First-principles data

compound & symmetry & system & method & remark & ¹⁷⁷Hf Fermi contact hyperfine interaction [MHz] & dipolar ¹⁷⁷Hf hyperfine coupling constant T (A∥ = a_iso + 2T) [MHz] \\
\hline
monoclinic HfO2 & P21/c, monoclinic & Nb_{Hf}-In_{Hf}, charge -1, spin 1/2, about C1 symmetry, nucleus: Hf with 7 O at 2.03 to 2.25 Å, 3.42 Å from the atom with the most spin & HSE06 & hardly checked against measurements for such a metal; the isotropic part lacks core polarization & 23.5 & 0.67 \\
ordered Hf0.5Zr0.5O2 & Pc, monoclinic & Si_{Hf}-Al_{Zr}, polar orthorhombic phase, Hf and Zr in alternate (001) planes, charge 0, spin 1/2, about C1 symmetry, nucleus: Hf with 7 O at 2.00 to 2.74 Å, 2.74 Å from the atom with the most spin & HSE06 & a lower, rearranged state exists; the isotropic part lacks core polarization & -4.90 & 0.16 \\